CsRbAl2As2O7 in Imm2 / DFT (r2SCAN) / energy of mixing from Cs2Al2As2O7 and Rb2Al2As2O7 in the Imm2 structure -0.362 meV/atom